DFT results

Within r²SCAN+rVV10, a top Ca atom (originally bonded to 7 F) carrying 1 py (py = pyridine) on CaF₂(111) slab (lateral cell area of 1.52 nm²) is found to have a Bader charge on Ca of 1.69 e, a total Bader charge on the ligands of 0.03 e, an outward displacement of the Ca atom of 0.12 Å, a smallest bond length linking the calcium atom to the surface of 2.37 Å and a number of remaining Ca–surface bonds of 7.